Simulation summary

According to HSE, interstitial H near the interface of GeO2 on Ge(110) (1.3 Å into the amorphous GeO2 from interface 2, bonded to 1 O at charge +1, bonded to 1 O at charge -1) (remark: one site in one model; a metastable level; its rebonding leaves an atom further out short of a bond; the H stays a proton, with its electrons on the stack's own atoms; its depth differs with its charge; this method missed its lab check; includes rebonding) has a vertical charge transition level above the Ge VBM (charge 0 → -1) of 0.96 eV, a relaxation energy after the vertical transition from charge 0 to -1 of 0.39 eV and a 1D configuration coordinate offset ΔQ, charge states 0/-1 of 16.5 amu^½ Å.